First-principles data

With r2SCAN+rVV10, we obtain for bis(ethylcyclopentadienyl)ruthenium adsorbed on a full inhibitor layer of thiophene (bound by thiophene → C4H3S* + ½ H2; 4.7 per nm²) on bare Cu(111) surface (1.48 nm² periodic slab model) a shortest distance from the molecule's Ru to an inhibitor's H of 2.91 angstrom, a precursor Ru height above the top non-hydrogen atom of the undisturbed layer of 3.0 angstrom and a net Bader charge on the adsorbed molecule of 0.00 e.